| compound | space group | functional | result |
|---|---|---|---|
| Ag<sub>3</sub>Au<sub>2</sub>Zn<sub>4</sub> | C2/m | DFT-r2SCAN | abs. cross section per particle volume (small sphere in water, 400–700 nm) 25 μm²/μm³; abs. cross section per particle volume (small sphere in water, 700–1350 nm) 0.68 μm²/μm³ |
| Y<sub>2</sub>NiCoO<sub>6</sub> | P2<sub>1</sub>/c | r2SCAN+U | Bader volume averaged over Y sites 11.8 Å^3; Bader volume averaged over Ni sites 8.1 Å^3; Bader volume averaged over Co sites 6.7 Å^3; Bader volume averaged over O sites 11.4 Å^3 |